First-principles data

r²SCAN+D3(BJ) predicts that Zr2Pt2S2Te5Se (space group Cm) has a ρ of 7.519 g/cm3, a mean nearest-neighbour (NN) spacing of 2.587 Å, a unit-cell parameter a of 12.32 Å, a unit cell dimension b of 7.586 Å, a unit-cell parameter c of 8.854 Å and a β angle of the conventional unit cell of 133.7 deg.
In the lab, ZrN (rocksalt, Fm-3m) shows a density of 7.3 g/cm³ (X-ray density). r²SCAN predicts that ZrN (space group P-62m) has a ρ of 6.628 g/cm3, a mean nearest-neighbour (NN) spacing of 2.218 Å, a unit-cell parameter a of 5.475 Å, a unit-cell parameter c of 3.047 Å and a mean N-site bond distance (CN = 5) of 2.248 Å.